DFT results

tetragonal Zn8Mg19N18 (I4/mmm), gap: HSE06, wavelength: 193, period: 100, width: 30, height: 180
functional: r²SCAN with the gap of HSE06, with independent particles
n_film(193 nm): 2.20
extinction coefficient k of the film at 193 nm: 1.16

triclinic Sn5Cd2O9Te2 (P1), gap: HSE06, wavelength: 193, period: 100, width: 30, height: 150
functional: r²SCAN+rVV10 with the gap of HSE06, with independent particles
n_film(193 nm): 1.82
extinction coefficient k of the film at 193 nm: 1.23